{"formula": "clean (010) face of orthorhombic NiSi (Pnma, shortest axis b)", "case": "surface Ni atom (bonded to 4 Si, and to N of the adsorbate; level with the adsorbate-free surface's top heavy atom) beside adsorbed atomic N, coverage 0.89 × 10¹⁴ cm⁻²", "xc": "RPBE ΔSCF on r²SCAN+rVV10 geometries", "remark": "its lab check passed, but had no case like this; the thin slab distorts; the surface is metastable, as it has a lower form", "Ni 2p3/2 chemical shift referenced to the substrate's own Ni 2p3/2 line [eV]": -0.97}